Calculated properties

[r²SCAN with HSE06 band edges + a polaron self-interaction correction] Hf1 O4 Zr1 (Cmmm, no. 65), Si(Hf) defect (remark: such peaks were too low in GaN): peak photon energy emitted if electron capture by the +1 charge state is radiative = 3.16 eV
[r²SCAN with HSE06 band edges] tetragonal MgF2, Ge(Mg) defect (remark: an unsure finite-size correction; such peaks were too low in GaN): peak photon energy emitted if electron capture by the +2 charge state is radiative = 2.00 eV
[r²SCAN with HSE06 band edges] 4H-SiC, Ca(Si) defect, on the 2a site with 4 C neighbours at a mean 1.88 Å (remark: such peaks were too low in GaN): peak emission energy Eem for hole capture at charge -2 (if radiative) = 1.45 eV
[r²SCAN with HSE06 band edges] hawleyite (CdS), Ru(i) defect (remark: a lower state may be missing; such peaks were too low in GaN): peak photon energy emitted if electron capture by the +2 charge state is radiative = 0.75 eV
[r²SCAN+rVV10 with HSE06 band edges] h-BN (P63/mmc), Ni on B's site (remark: such peaks were too low in GaN; this method missed its lab check on levels): peak photon energy emitted if electron capture by the 0 charge state is radiative = 2.40 eV
[r²SCAN with HSE06 band edges] α-Si3N4 (P31c), Au on Si's site, on the 6c site with 4 N neighbours at a mean 1.74 Å (remark: such peaks were too low in GaN): peak photon energy emitted if electron capture by the -1 charge state is radiative = 2.60 eV
[r²SCAN with HSE06 band edges] diamond cubic Si (Fd-3m, no. 227), B(i) defect (remark: a lower state may be missing; such peaks were too low in GaN): peak emission energy Eem for hole capture at charge -1 (if radiative) = 0.74 eV
[r²SCAN with HSE06 band edges] O6 Pb2 Ti1 Zr1 (R3m, no. 160), N(O) defect, on the 9b site with 1 Zr + 1 Ti + 1 Pb neighbours at a mean 2.19 Å (remark: such peaks were too low in GaN; this method missed its lab check on levels): peak photon energy emitted if electron capture by the 0 charge state is radiative = 1.82 eV
[r²SCAN with HSE06 band edges] ferroelectric orthorhombic HfO2, Ta(i) defect (remark: a lower state may be missing; an unsure finite-size correction; such peaks were too low in GaN): peak emission energy Eem for hole capture at charge +3 (if radiative) = 1.55 eV
[r²SCAN with HSE06 band edges] rhombohedral YOF (R-3m, no. 166), P(F) defect (remark: such peaks were too low in GaN): peak emission energy Eem for hole capture at charge 0 (if radiative) = 2.25 eV
[r²SCAN with HSE06 band edges] tetragonal PbTiO3 (P4mm), Hf on Pb's site (remark: such peaks were too low in GaN): peak emission energy Eem for hole capture at charge +1 (if radiative) = 2.04 eV
[r²SCAN+rVV10 with HSE06 band edges] B3 AlSb, Zr(Al) defect (remark: such peaks were too low in GaN; this method missed its lab check on levels): peak emission energy Eem for hole capture at charge 0 (if radiative) = 0.86 eV